1. tetragonal LaSbS in No. 129: DFT (r2SCAN) calculated band gap 0.00 eV
2. trigonal MnHfSb₂ in No. 164: hybrid DFT (HSE06) calculated band gap 0.00 eV
3. cubic Pt₇Ir in No. 225: DFT (LDA) calculated band gap 0.00 eV
4. C14H4Se12 in P21, on the lattice of C14H4S12: HSE06+D3 calculated band gap 1.60 eV
5. orthorhombic MgCdNi₄Ga₂ in No. 65: HSE03 calculated band gap 0.00 eV
6. Co2Ag3Al3 in P4/mmm, at 2.5 GPa: HSEsol calculated band gap 0.00 eV
7. tetragonal Pb₃RuFe₂O₉ in No. 123: DFT (r2SCAN) calculated band gap 0.00 eV
8. rhombohedral GaBiS₂ in No. 166: GAM calculated band gap 0.51 eV